First-principles data

With r²SCAN, we obtain for Li2CdSiS4 in Pmn21 a V$_{zz}$ at the Si nucleus of -0.073 ×10²¹ V/m² and a quadrupole asymmetry parameter for silicon of 0.19.

With r²SCAN, we obtain for SrCa$_2$Si$_6$ in C2/m a V$_{zz}$ at the Sr nucleus of 1.98 ×10²¹ V/m², a quadrupole asymmetry parameter for strontium of 0.48, a Sr quadrupolar coupling constant C$_Q$ (absolute value) of 14.6 MHz, a highest-frequency Sr NQR line of 2.39 MHz, a V$_{zz}$ at the Ca nucleus of 1.15 ×10²¹ V/m² and a quadrupole asymmetry parameter for calcium of 0.23.

With r²SCAN, we obtain for NaCuMgS$_2$ in P2/c a V$_{zz}$ at the S nucleus of 3.43 ×10²¹ V/m², a quadrupole asymmetry parameter for sulfur of 0.15, a S quadrupolar coupling constant C$_Q$ (absolute value) of 5.76 MHz and a highest-frequency S NQR line of 2.89 MHz.

With r²SCAN, we obtain for Cu$_2$HfTe$_2$Se in C2/m a V$_{zz}$ at the Hf nucleus of 9.07 ×10²¹ V/m², a quadrupole asymmetry parameter for hafnium of 0.98, a Hf quadrupolar coupling constant C$_Q$ (absolute value) of 739 MHz, a highest-frequency Hf NQR line of 142 MHz, a V$_{zz}$ at the Se nucleus of 10.3 ×10²¹ V/m² and a quadrupole asymmetry parameter for selenium of 0.43.

Calculations on Tl$_3$AgU$_2$Te$_6$ in C2/m with r2SCAN+rVV10 yield a V$_{zz}$ at the Ag nucleus of -1.17 ×10²¹ V/m² and a quadrupole asymmetry parameter for silver of 0.85.

Calculations on Tl$_2$Cr$_2$TeSe$_6$ in C2/m with r2SCAN+rVV10 yield a V$_{zz}$ at the Te nucleus of -1.04 ×10²¹ V/m² and a quadrupole asymmetry parameter for tellurium of 0.25.

With r²SCAN, we obtain for TaNb4Cu4Si4 in I4/m a V$_{zz}$ at the Si nucleus of 0.73 ×10²¹ V/m² and a quadrupole asymmetry parameter for silicon of 0.58.

Calculations on Ti$_{10}$CoSnSb$_4$ in I422 with r²SCAN yield a V$_{zz}$ at the Co nucleus of 1.74 ×10²¹ V/m², a quadrupole asymmetry parameter for cobalt of 0.00, a Co quadrupolar coupling constant C$_Q$ (absolute value) of 17.6 MHz, a highest-frequency Co NQR line of 3.78 MHz, a V$_{zz}$ at the Sn nucleus of -0.31 ×10²¹ V/m² and a quadrupole asymmetry parameter for tin of 0.00.